Mg2Sc2AlGaO8 [Pm]
functional: revPBE
remark: doubtful
direction-averaged hole mass mh (harmonic mean): 2.250 m0

HfTiGe2O8 [Immm]
functional: GGA-PBE
direction-averaged hole mass mh (harmonic mean): 1.853 m0

InAl5PAs5 [Cm]
functional: r2SCAN+D4
remark: doubtful
direction-averaged hole mass mh (harmonic mean): 0.290 m0

cubic diamond (carbon), -0.5% (001) biaxial strain
functional: GGA-PBE
direction-averaged hole mass mh (harmonic mean): 0.345 m0
strain energy: 1.104 meV per atom
average in-plane normal stress (+ tensile, − compressive): -5.840 GPa
lab value: unstrained C (diamond, Fd-3m): hole mass = 0.75 m_e (Hall effective mass)